Computed values

## diamond cubic silicon, Pt_{Si}-Sn_{Si} pair, μ_tot(q = 0) = 0 μB, μ_tot(q = -1) = 1 μB
HISS results
remark: the spin is unsure; such barriers missed their lab check, and real ones can be far lower
Marcus barrier for conduction-band electron capture by the 0 charge state: 0.04 eV
hole capture barrier from Marcus theory (initial charge state -1): 2.01 eV

## amorphous InGaZnO4 (cooled at 3 K/ps), Zn atom (bonded to 5 O at 1.97 to 2.28 Å), defect-free, quenched sample 3
DFT (r2SCAN) results
remark: such values missed their lab check; a learned potential made the glass
electric quadrupole interaction constant C_Q(⁶⁷Zn): 18.0 MHz
EFG asymmetry parameter η: 0.73

## reaction of the HF2⁻ anion with Sn(OH)3–OSn(OH)3 (model compound for SnO2) that cleaves the Sn–O linkage in water, pathway with the entering group first bound to the metal, at 1 M etchant with 3 more explicit waters
LC-ωPBE-D3(BJ)/SMD//B3LYP-D4 results
remark: this method missed its lab check; the change with temperature is unreliable; the metal has fewer neighbors than in many solids, so may react far more easily than its film; the metal may hold too few waters; ωB97M-V's barriers on metals are below measured ones; forms with a further bridge, which can be much lower, were left out
log10 of the per-bond transition state theory rate in s⁻¹ at 80 °C in 1 M etchant: 6.3

## amorphous In-Ga-Zn oxide (In:Ga:Zn = 2:2:1), In atom (bonded to 6 O; to 5 O without the defect; 2.54 Å from the defect) at interstitial H (charge +1; as a hydroxyl; nearest metals In at 2.5 Å, In at 2.7 Å, In at 2.7 Å, In at 2.7 Å and Zn at 2.7 Å)
HSE06 on r²SCAN geometries results
remark: such values missed their lab check, which had only other elements; a learned potential made the glass; includes a lasting rearrangement of the glass
¹¹⁵In quadrupolar coupling constant C_Q: 315 MHz

## WCl5 on clean Ir(111), molecular adsorption, coverage 0.98 nm⁻²
r²SCAN+rVV10 results
deformation energy of the surface: 0.42 eV
adsorbate contribution to the deformation energy: 3.08 eV
interaction energy of the strained adsorbate and surface in the distortion/interaction analysis: -7.26 eV
nonlocal dispersion component of E_ads: -1.03 eV
change in zero-point energy upon adsorption: 0.03 eV
highest adsorbate harmonic frequency: 351 cm^-1

## sublimation Au2(C10H17N2)2(s) → Au2(C10H17N2)2(g) (C10H17N2 has SMILES CC1(C)CC2CC(C)(C)[N-]C2=N1), orthorhombic molecular crystal in Pbca with 4 formula units in the unit cell
r²SCAN-D4//rev-vdW-DF2 results
remark: the same calculation in rev-vdW-DF2 missed its lab check on differences between like compounds
electronic sublimation energy (no vibrational corrections): 149.3 kJ/mol
estimated sublimation enthalpy ΔH_sub at 298 K (static ΔE_sub − 2RT): 144.3 kJ/mol
D4 dispersion contribution to the static sublimation energy: 95.2 kJ/mol

## conversion of adsorbed H2O and adsorbed fluorine into adsorbed HF and adsorbed OH on Mo(111)
rev-vdW-DF2 results
O-H bond length in the transition state (breaking bond): 2.15 angstrom
d_TS(H-F), forming bond: 0.96 angstrom
abs(ν_imag) at the TS, rigid slab: 347 cm^-1
transition-state net Bader charge of the adsorbate: -0.70 e
ZPE(TS) − ZPE(reactant state): -0.04 eV

## amorphous In-Ga-Zn oxide (In:Ga:Zn = 1:2:1), In atom (bonded to 5 O and 1 H; to 5 O without the defect; 1.97 Å from the defect) at an O vacancy holding one H (charge -1; as H on metal; the missing O was bonded to 1 In, 2 Ga and 1 Zn; nearest metals Zn at 1.8 Å, In at 2.2 Å, Ga at 2.4 Å, Ga at 3.1 Å and Zn at 3.4 Å)
DFT (r2SCAN) results
remark: such values missed their lab check, which had only other elements; a learned potential made the glass; it may ionize in a larger cell; metals trap two of the electrons, and in HSE06 such forms are almost never as stable as charge +1
¹¹⁵In quadrupolar coupling constant C_Q: 207 MHz
EFG asymmetry parameter η: 0.60

## amorphous In-Ga-Zn oxide (In:Ga:Zn = 5:1:3), O atom (bonded to 3 In and 1 Zn; 3.02 Å from the defect) at interstitial H (charge -1; as a hydroxyl; nearest metals Zn at 2.4 Å, In at 2.6 Å, In at 2.7 Å, In at 2.7 Å and In at 2.8 Å)
LAK on r²SCAN geometries results
remark: such values missed their lab check; a learned potential made the glass; it may ionize in a larger cell; metals trap two of the electrons, and in HSE06 such forms are almost never as stable as charge +1
C_Q (e²qQ/h) of ¹⁷O: 1.51 MHz

## Si-N bond breaking in silicon nitride (modeled by the cluster Si(NHSiH3)2F-NHSiH3) by an aqueous etchant of HF plus HCl, associative mechanism, 3 additional explicit waters, preformed etchant complex at 1 mol/L
PBE0-D3(BJ)/SMD//B3LYP-D4 results
remark: this method missed its lab check; the change with temperature is unreliable; ωB97M-V's Si-N barriers are far below those from measured etch rates
decadic logarithm of the Eyring–Polanyi rate per bond in s⁻¹ at 80 °C with the pre-formed etchant complex at 1 mol dm⁻³: 6.5

## In-Ga-O in the amorphous phase (In:Ga at. ratio 1:2), O atom (bonded to 1 In and 2 Ga; 3.46 Å from the defect) at interstitial H (charge +1; as a hydroxyl; nearest metals Ga at 2.4 Å, Ga at 2.5 Å, In at 2.6 Å, In at 2.9 Å and In at 3.1 Å)
LAK on r²SCAN geometries results
remark: such values missed their lab check; a learned potential made the glass
C_Q (e²qQ/h) of ¹⁷O: 5.04 MHz

## wurtzite gallium nitride, Ge_{Ga}-Vac_{Ga} pair, charge -1, spin 1/2, about Cs symmetry, nucleus: Ga with 4 N at 1.92 to 1.98 Å, 1.92 Å from the atom with the most spin, mean of 2 alike
hybrid DFT (HSE06) results
remark: the isotropic part lacks core polarization
⁶⁹Ga A-tensor eigenvalue of least magnitude: -94.8 MHz
intermediate-magnitude principal value of the ⁶⁹Ga hyperfine tensor: -97.2 MHz
principal value of A(⁶⁹Ga) with the greatest magnitude: -98.2 MHz

## hydroxyl-covered α-Al2O3(1-102) bearing 4.1 bridging and 4.1 terminal OH per nm², surface Al atom (bonded to 6 O; 3.1 Å below the surface's top heavy atom; one of 10 alike)
r²SCAN ΔSCF on r²SCAN+rVV10 geometries results
XPS chemical shift of Al 2p3/2 from the substrate component: 0.03 eV
initial-state Al 2p3/2 chemical shift referenced to the substrate signal: -0.06 eV
core-hole screening contribution to the Al 2p3/2 BE shift relative to the substrate signal: 0.09 eV

## gaseous AsH2(OSiMe3), name: (trimethylsiloxy)arsine
ωB97M-V without VV10//ωB97X-D3(BJ) results
remark: not checked against measurements
mean static electronic polarisability: 14.4 Å3

## gas-phase dissociation SiH(NHtBu)2 → SiH(NHtBu) + NHtBu
r²SCAN-D4//ωB97X-D3(BJ) results
remark: not checked against measurements
bond dissociation energy (BDE) at 0 K: 2.53 eV

## Ru (0001), bare, inhibitor layer of 2,2,6,6-tetramethyl-3,5-heptanedione (enol) (bound by Hthd → C11H19O2* + ½ H2), A = 1.57 nm² per cell
r²SCAN+rVV10 results
remark: this method missed its lab check on layers' densities and losses
mean reaction energy of the molecules added between 0 and 0.6 per nm²: -2.43 eV
mean reaction energy of the molecules added between 0.6 and 1.3 per nm²: -2.01 eV
mean reaction energy of the molecules added between 1.3 and 1.9 per nm²: -0.46 eV
mean reaction energy of the molecules added between 1.9 and 2.5 per nm²: 1.69 eV

## isolated system of one neutral germanium atom and one neutral molybdenum atom, lowest-energy state found, classical scattering from the repulsive branch, as a function of c.m. collision energy
scalar-relativistic ωB97M-V results
remark: not checked against measurements
momentum-transfer cross section at 100 eV: 4.38 Å²
momentum-transfer cross section at 300 eV: 2.71 Å²
momentum-transfer cross section at 1000 eV: 1.46 Å²
momentum-transfer cross section at 3000 eV: 0.791 Å²

## O adatom on clean rutile GeO2(110), surface coverage 0.93 /nm²
RPBE-D3//r²SCAN+rVV10 results
remark: not checked against measurements; depends on the slab's thickness
E_slab+ads − E_slab − E_ads,free: -1.73 eV
binding energy relative to ½ O2 (negative = more stable than ½ O2): 1.17 eV

## H2O impurity (one molecule, intact or as two OH) in amorphous 2:1:3 In-Ga-Zn oxide, averaged over sites lining the voids
DD-PBE0 results
remark: a learned potential made the glass; not checked against measurements, and a related check on crystals missed
energy of two hydroxyls relative to the intact molecule: -0.86 eV

## bare W(110), Cl atom (bonded to 3 W of the surface) of reacted SiMe3Cl (split into C3H9Si (on W) and Cl (on W)), coverage 0.88 per nm²
RPBE ΔSCF on r²SCAN+rVV10 geometries results
remark: its lab check passed, but had no case like this; other products may be lower
Cl 2p3/2 binding energy (referenced to the Fermi level, calibrated to one measured line): 199.67 eV

## m-hafnia, O_{i}-O_{i} pair, charge -1, spin 1/2, about C1 symmetry, nucleus: O with 1 O at 2.01 Å and 3 Hf at 2.08 to 2.25 Å, 2.01 Å from the atom with the most spin
r²SCAN on HSE06 geometries results
remark: this charge is never the stable one
¹⁷O quadrupole coupling constant: -4.23 MHz
integrated spin magnetization in the atom's Voronoi volume: 0.403 electrons

## a shorted capacitor of tetragonal (P4mm) BaTiO3 (001) between Ir-ended IrAl(001) electrodes, 16 cation planes thick, ending in TiO2 below and BaO above, CsCl-type IrAl strained to fit the film, abrupt single-domain model
r²SCAN+rVV10 results
remark: not checked against measurements; the electrode is strained by up to 6.2%; carriers spilled into the film in r2SCAN+rVV10, so barriers and fields reflect a pinned band edge, not the interface
Φ_Bn(P↑) − Φ_Bn(P↓), averaged over both interfaces: 0.73 eV
top-electrode voltage at which both polarization states are equally stable (to first order): 0.74 V

## trigonally bonded (sp²) a-BN, reaction B-N + H2 → B-H + H-N of one molecule with one B-N bond, at a typical 1.44 Å bond making B–N–B angles of 110° and 119°, target B bonded to 3 N, leaving N to 3 B
r²SCAN+rVV10 results
remark: barely checked against measurements; the glass is a bond-switching model; other bonds change too; probably about 0.2 eV too low, to judge by coupled cluster on molecules
relative TS energy ΔE_TS (w.r.t. the gas-phase reactant and guest-free glass): 1.95 eV
barrier to reaction from the molecule's energetically most favourable state beside the bond: 2.02 eV

## gaseous PdCpF, name: (cyclopentadienyl)fluoropalladium
ωB97X-D3(BJ) results
remark: a ground state's spin is unsure
Pd Hirshfeld charge: 0.70 e
charge on the Cp moiety from Hirshfeld population analysis: -0.20 e
F Hirshfeld charge: -0.49 e
Hirshfeld spin on Pd: 1.18
Cp spin population (Hirshfeld): 0.67
Hirshfeld spin on F: 0.14

## 2H-WS2 (P63/mmc), Cr on W's site
hybrid DFT (HSE06) results
remark: this method missed its lab check
most positive stable charge: 0.00 e
lowest stable defect charge state: -1 e

## [Cu(C2O4)(H2O)]⁻ anion in water, distorted T-shaped, singlet, ligand bound by 2 carboxyl O; ligand, in any protonation state: oxalate
B3LYP-D4/C-PCM with no outer waters results
r(O–H) for the most positive H: 0.972 angstrom
zero-point energy: 130.4 kJ/mol
CN(Cu): 3

## P42/nmc-phase Hf0.5Zr0.5O2 whose cation sites are 6.25% Mg and whose O sites are 3.12% vacant, the vacancies compensating the dopant, coherent with the (111) plane of the polar phase at +2% biaxial strain, in its own most stable orientation, one SQS supercell (Hf15Zr15Mg2O62)
r²SCAN+rVV10 results
remark: not checked against measurements; the tetragonal cell is distorted, and is tetragonal only on average
pseudocubic short-axis length: 5.092 angstrom
second-longest pseudocubic lattice parameter: 5.098 angstrom
longest pseudocubic axis: 5.187 angstrom

## alpha-aluminium fluoride (R-3c), Co_{i} center
DFT (r2SCAN) results
minimum Co–F interatomic distance in charge state +2: 2.00 angstrom
minimum Co–F interatomic distance in charge state +1: 2.12 angstrom
minimum Co–F interatomic distance in charge state -1: 1.98 angstrom
minimum Co–F interatomic distance in charge state -2: 2.00 angstrom

## the aqueous cleavage of the Si-O bond of Si(OSi(OH)3)2(OH)-OSi(OH)3 (a cluster model of SiO2) by OH⁻, 3 further explicit waters, etchant at 1 mol/L, associative path
LC-ωPBE-D3(BJ)/SMD//B3LYP-D4 results
remark: this method missed its lab check; the change with temperature is unreliable
log10 of the per-bond transition state theory rate in s⁻¹ at 80 °C in 1 M etchant: 2.5

## interfacial Si dangling bond (O₂Si back-bonds) at the Si(110)/SiO2 interface, 1.4 Å into the amorphous SiO2 from interface 1, total charge 0, reaction: Si• + NH3 → Si-NH2 + H
hybrid DFT (HSE06) results
remark: one path at one site in one model; the released atom ends up bonded, not free; an end point may not be fully relaxed; more than one step, with one saddle converged; not checked against measurements
E_TS relative to neutral DB + NH3(g): 0.68 eV

## initially bare wurtzite ZnO(10-10) after substituting 2 Cl for each of 3.0 O per nm², removal of one surface atom as ZnCl2(g), surface area of 1.34 nm² per cell
RPBE//r²SCAN+rVV10 results
remark: not checked against measurements; a rebuilt layer, which a real surface needn't reach; an upper bound
minimum removal energy over the sites sampled, any ligands coming from the surface: 1.22 eV

## HCN adsorbed on N-terminated ε-TaN(10-11)
r²SCAN+rVV10//rev-vdW-DF2 results
remark: the same calculation in rev-vdW-DF2 missed its lab check on binding energies
Gibbs adsorption energy within the harmonic approximation at 200 °C and 10 Pa: -2.38 eV
Gibbs adsorption energy within the harmonic approximation at 300 °C and 10 Pa: -2.11 eV
Gibbs adsorption energy within the harmonic approximation at 400 °C and 10 Pa: -1.85 eV